DFT results

compound & space group & method & formation energy per atom [eV atom⁻¹] \\
\hline
RhAgSrH6 & F-43m, no. 216 & MS2 & -0.30 \\
AuBa2O2F & R-3m, no. 166 & DFT (PBEsol) & -2.37 \\
AuNaK2O & P4/mmm, no. 123 & SevenNet-l3i5+D3(BJ) (machine-learned potential) & -0.83 \\
BiLaLi2Te4 & P2/m, no. 10 & PET-OMAD-S (machine-learned potential) & -0.87 \\